Simulation summary

epsilon-indium sulphide by r2SCAN meta-GGA → thermal expansion contribution to the band gap temperature coefficient at room temperature -0.24 meV/K, lattice expansion contribution to the zero-point renormalization of the band gap -40 meV, thermal expansion (TE) correction to the static-lattice bandgap at room temperature -87 meV
AgCd2GaS4 (space group Pmn21) by r2SCAN meta-GGA → rate of change of band-gap energy with temperature at room temperature -0.40 meV/K, zero-point renormalisation (ZPR) of E_g -108 meV, band gap renormalization at room temperature -183 meV, E_g(300 K) − E_g(0 K) -75 meV, ⟨ε_∞⟩ 5.70
Cu2Ga2Te3Se (space group C2) by r2SCAN meta-GGA → phonon-induced slope of E_g(T) at room temperature without thermal expansion -0.13 meV/K, electron-phonon zero-point renormalization of the band gap (fixed lattice) -18 meV, electron-phonon renormalization of the band gap at room temperature (fixed lattice) -47 meV
BaP4Te2 (space group Pnma) by r2SCAN meta-GGA → thermal expansion contribution to the band gap temperature coefficient at room temperature 0.25 meV/K, lattice expansion contribution to the zero-point renormalization of the band gap 13 meV, thermal expansion (TE) correction to the static-lattice bandgap at room temperature 80 meV
scheelite-type barium molybdate by r2SCAN meta-GGA → rate of change of band-gap energy with temperature at room temperature -1.50 meV/K, zero-point renormalisation (ZPR) of E_g -684 meV, band gap renormalization at room temperature -971 meV, E_g(300 K) − E_g(0 K) -287 meV, ⟨ε_∞⟩ 3.40
alpha-Al2O3 (space group R-3c) by r2SCAN meta-GGA → thermal expansion contribution to the band gap temperature coefficient at room temperature -0.21 meV/K, lattice expansion contribution to the zero-point renormalization of the band gap -119 meV, thermal expansion (TE) correction to the static-lattice bandgap at room temperature -146 meV
niobium dioxide (NbO2) (space group P21/c) by r2SCAN meta-GGA → phonon-induced slope of E_g(T) at room temperature without thermal expansion -0.17 meV/K, electron-phonon zero-point renormalization of the band gap (fixed lattice) -154 meV, electron-phonon renormalization of the band gap at room temperature (fixed lattice) -173 meV
ilmenite-type ZnTiO3 (space group R-3) by r2SCAN meta-GGA → phonon-induced slope of E_g(T) at room temperature without thermal expansion -0.59 meV/K, electron-phonon zero-point renormalization of the band gap (fixed lattice) -584 meV, electron-phonon renormalization of the band gap at room temperature (fixed lattice) -667 meV
MgBe2Se3 (space group Cc) by r2SCAN meta-GGA → thermal expansion contribution to the band gap temperature coefficient at room temperature 0.05 meV/K, lattice expansion contribution to the zero-point renormalization of the band gap 16 meV, thermal expansion (TE) correction to the static-lattice bandgap at room temperature 25 meV
Fe3Al2Si3 (space group P-1) by r2SCAN meta-GGA → phonon-induced slope of E_g(T) at room temperature without thermal expansion -0.24 meV/K, electron-phonon zero-point renormalization of the band gap (fixed lattice) -74 meV, electron-phonon renormalization of the band gap at room temperature (fixed lattice) -113 meV
Sc2GeTe4 (space group C2/m) by r2SCAN meta-GGA → thermal expansion contribution to the band gap temperature coefficient at room temperature 0.10 meV/K, lattice expansion contribution to the zero-point renormalization of the band gap 9 meV, thermal expansion (TE) correction to the static-lattice bandgap at room temperature 31 meV
h-yttrium indium oxide by r2SCAN meta-GGA → thermal expansion contribution to the band gap temperature coefficient at room temperature -0.08 meV/K, lattice expansion contribution to the zero-point renormalization of the band gap -26 meV, thermal expansion (TE) correction to the static-lattice bandgap at room temperature -38 meV
MgCd7Te8 (space group F-43m) by r2SCAN meta-GGA → rate of change of band-gap energy with temperature at room temperature -0.37 meV/K, zero-point renormalisation (ZPR) of E_g -54 meV, band gap renormalization at room temperature -141 meV, E_g(300 K) − E_g(0 K) -87 meV, ⟨ε_∞⟩ 7.10
Th3P4-type hafnium(IV) nitride by r2SCAN meta-GGA → rate of change of band-gap energy with temperature at room temperature 0.00 meV/K, zero-point renormalisation (ZPR) of E_g -106 meV, band gap renormalization at room temperature -97 meV, E_g(300 K) − E_g(0 K) 9 meV, ⟨ε_∞⟩ 10.10
CdZn4Se4S (space group Imm2) by r2SCAN meta-GGA → thermal expansion contribution to the band gap temperature coefficient at room temperature -0.09 meV/K, lattice expansion contribution to the zero-point renormalization of the band gap -18 meV, thermal expansion (TE) correction to the static-lattice bandgap at room temperature -32 meV
CuInTeS (space group Cc) by r2SCAN meta-GGA → phonon-induced slope of E_g(T) at room temperature without thermal expansion -0.14 meV/K, electron-phonon zero-point renormalization of the band gap (fixed lattice) -28 meV, electron-phonon renormalization of the band gap at room temperature (fixed lattice) -59 meV
InAlO3 (space group P63/mmc) by r2SCAN meta-GGA → rate of change of band-gap energy with temperature at room temperature -0.69 meV/K, zero-point renormalisation (ZPR) of E_g -516 meV, band gap renormalization at room temperature -610 meV, E_g(300 K) − E_g(0 K) -94 meV, ⟨ε_∞⟩ 3.60
CuPt-ordered InGaP2 (space group R3m) by r2SCAN meta-GGA → rate of change of band-gap energy with temperature at room temperature -0.35 meV/K, zero-point renormalisation (ZPR) of E_g -72 meV, band gap renormalization at room temperature -140 meV, E_g(300 K) − E_g(0 K) -68 meV, ⟨ε_∞⟩ 9.70
YCuSnS3 (space group P21/m) by r2SCAN meta-GGA → thermal expansion contribution to the band gap temperature coefficient at room temperature -0.02 meV/K, lattice expansion contribution to the zero-point renormalization of the band gap -1 meV, thermal expansion (TE) correction to the static-lattice bandgap at room temperature -5 meV
Ga8SbAs7 (space group F-43m) by r2SCAN meta-GGA → thermal expansion contribution to the band gap temperature coefficient at room temperature -0.11 meV/K, lattice expansion contribution to the zero-point renormalization of the band gap -24 meV, thermal expansion (TE) correction to the static-lattice bandgap at room temperature -43 meV
Ruddlesden-Popper Ba2ZrO4 (space group I4/mmm) by r2SCAN meta-GGA → thermal expansion contribution to the band gap temperature coefficient at room temperature 0.02 meV/K, lattice expansion contribution to the zero-point renormalization of the band gap 1 meV, thermal expansion (TE) correction to the static-lattice bandgap at room temperature 4 meV
Cu2CdGeTeS3 (space group Cm) by r2SCAN meta-GGA → thermal expansion contribution to the band gap temperature coefficient at room temperature -0.12 meV/K, lattice expansion contribution to the zero-point renormalization of the band gap -23 meV, thermal expansion (TE) correction to the static-lattice bandgap at room temperature -45 meV
MgZn2S3 (space group Cmc21) by r2SCAN meta-GGA → phonon-induced slope of E_g(T) at room temperature without thermal expansion -0.57 meV/K, electron-phonon zero-point renormalization of the band gap (fixed lattice) -142 meV, electron-phonon renormalization of the band gap at room temperature (fixed lattice) -257 meV
CdSO4 (space group Cmcm) by r2SCAN meta-GGA → phonon-induced slope of E_g(T) at room temperature without thermal expansion -1.00 meV/K, electron-phonon zero-point renormalization of the band gap (fixed lattice) -487 meV, electron-phonon renormalization of the band gap at room temperature (fixed lattice) -686 meV